Calculated properties

At the r²SCAN level, NaBC [P-6m2] shows a shear modulus of 118 GPa and a Young's modulus of 278 GPa.
According to r²SCAN, Ag7Al7TcHF32 [P1] has a shear modulus of 25 GPa and a Young's modulus of 65 GPa.
At the r²SCAN level, Dy2ScAlO6 [P21/c] shows a shear modulus of 106 GPa and a Young's modulus of 270 GPa.
According to r²SCAN, MoB4 [P63/mmc] has a shear modulus of 225 GPa and a Young's modulus of 537 GPa.
According to r²SCAN, Sr3Nb4O12 [Im-3] has a shear modulus of 106 GPa and a Young's modulus of 266 GPa.
At the r2SCAN+rVV10 level, Mg7Zn8AlOF31 [Cm] shows a shear modulus of 44 GPa and a Young's modulus of 118 GPa.
At the r²SCAN level, BaH2 [Fm-3m] shows a shear modulus of 19 GPa and a Young's modulus of 46 GPa.
According to r²SCAN, Au2Zn [P-3m1] has a shear modulus of 21 GPa and a Young's modulus of 61 GPa.
At the r2SCAN+rVV10 level, GaGeSb [P-3m1] shows a shear modulus of 36 GPa and a Young's modulus of 90 GPa.
At the r²SCAN level, GaSi22O44(AsO4) [C2] shows a shear modulus of 41 GPa and a Young's modulus of 92 GPa.
According to LDA, VCuSi [P4/nmm] has a shear modulus of 86 GPa and a Young's modulus of 226 GPa.
At the r²SCAN level, LiBeSb [F-43m] shows a shear modulus of 55 GPa and a Young's modulus of 125 GPa.
According to r²SCAN, Mg3Cu2 [P4/mbm] has a shear modulus of 38 GPa and a Young's modulus of 95 GPa.
At the r²SCAN level, LaPaNi2Si2 [P-3m1] shows a shear modulus of 41 GPa and a Young's modulus of 111 GPa.
According to r2SCAN+U, TiVO4 [I-4] has a shear modulus of 99 GPa and a Young's modulus of 254 GPa.
According to r2SCAN+U+rVV10, BiFeO4 [I41md] has a shear modulus of 75 GPa and a Young's modulus of 197 GPa.
At the r2SCAN+rVV10 level, Na3ScCl6 [R-3] shows a shear modulus of 12 GPa and a Young's modulus of 32 GPa.
At the r2SCAN+rVV10 level, LiMgGeO2(BO3) [Pbam] shows a shear modulus of 87 GPa and a Young's modulus of 221 GPa.
According to r²SCAN, LaRhGe2 [Cmcm] has a shear modulus of 43 GPa and a Young's modulus of 114 GPa.
At the r²SCAN level, ordered ZrNbSi2SbSe0.5S0.5 [P4mm] shows a shear modulus of 94 GPa and a Young's modulus of 227 GPa.
At the r2SCAN+rVV10 level, Cd14SiTe16 [I-42m] shows a shear modulus of 13 GPa and a Young's modulus of 35 GPa.
According to r2SCAN+D4, V2O5 [C2/m] has a shear modulus of 27 GPa and a Young's modulus of 69 GPa.
At the r²SCAN level, Gd4NiSi3O13 [P63] shows a shear modulus of 55 GPa and a Young's modulus of 147 GPa.
According to r²SCAN, Ni3IrO4 [Pm-3m] has a shear modulus of 45 GPa and a Young's modulus of 125 GPa.
According to r²SCAN, Sr5GaO2 [Cmmm] has a shear modulus of 30 GPa and a Young's modulus of 72 GPa.
According to r2SCAN+rVV10, NaGaO2 [R-3m] has a shear modulus of 88 GPa and a Young's modulus of 218 GPa.
According to r²SCAN, Na2B5C2N3 [C2221] has a shear modulus of 77 GPa and a Young's modulus of 189 GPa.
At the r²SCAN level, Cs2Mg4SiF14 [C2/m] shows a shear modulus of 27 GPa and a Young's modulus of 68 GPa.
At the r²SCAN level, ordered W0.5Mo0.5NiP2 [P-6m2] shows a shear modulus of 101 GPa and a Young's modulus of 259 GPa.
According to r²SCAN, LaPt3Al2 [P6/mmm] has a shear modulus of 81 GPa and a Young's modulus of 208 GPa.
According to r²SCAN, NdBN3H3 [P63/m] has a shear modulus of 27 GPa and a Young's modulus of 69 GPa.
At the r²SCAN level, Cs2InGaF6 [Fm-3m] shows a shear modulus of 15 GPa and a Young's modulus of 40 GPa.